amorphous InGaZnO4 of low density (5.24 g/cm³), O atom (bonded to 1 Ga and 3 Zn; 2.88 Å from the defect) at interstitial H (charge -1; as H on metal; nearest metals Zn at 1.7 Å, Zn at 1.8 Å, Zn at 3.5 Å, Ga at 3.6 Å and In at 3.7 Å)
functional: r2SCAN
remark: such values missed their lab check; a learned potential made the glass; usually not the lowest form at this charge; includes a lasting rearrangement of the glass
nuclear quadrupole coupling constant C_Q of ¹⁷O: 3.38 MHz
quadrupolar asymmetry parameter η$_Q$: 0.60